DFT results

1. NaBeAs (P4/nmm), elements: metals: r²SCAN (remark: another defect is cheaper) E_form of the lowest-energy stoichiometric antisite pair 3.03 eV